DFT results

compound	space group	theory	remark	formation enthalpy [eV/atom]
As4S2Se2Br3Cl	Pm	LDA	doubtful: it includes the strain energy of another functional's geometry	-0.49